Calculated properties

| compound | symmetry | functional | remark | lattice thermal conductivity anisotropy ratio κ_max/κ_min at 300 K (BTE, HSE06) | HSE06 lattice thermal conductivity along the least conductive direction at 300 K [W/(m·K)] | average lattice thermal conductivity at 300 K from the Boltzmann transport equation (HSE06) [W/(m·K)] |
|---|---|---|---|---|---|---|
| TlY2LiO | #123 | Boltzmann equation in the hybrid HSE06 | without scattering by electrons; metallic, and in good metals electrons carry most of the heat; the lattice part leaves out scattering by electrons, so may be too high | 1.60 | 4.24 | 5.93 |